DFT results

Bis(N,N'-diisopropylacetamidinato)manganese adsorbed on a full inhibitor layer of (dimethylamino)trimethylsilane (bound by SiMe3(NMe2) + H* → SiC3H9* + C2H7N; 2.8 per nm²), less one molecule per cell, on amorphous SiO2 with 4.1 OH per 100 Å² of surface (1.45 nm² cell) was studied in r2SCAN+rVV10 (remark: not checked against measurements; crowded by its periodic images; one patch of a glass that a learned potential made; the slab has a lower form), where its molecular adsorption energy (negative if bound) equals -0.90 eV.